Calculated properties

crystal	space group	case	functional	remark	substitution energy [eV]
red lead	Pbam	bismuth incorporated on the lead sublattice (site 1 of 2), sublattice concentration 1/12	r2SCAN	-	0.32
InGaPAs	P2	Pb substituting for In (site 1 of 2), 1 in 6	HSE06	doubtful: it includes the strain energy of another functional's geometry	1.78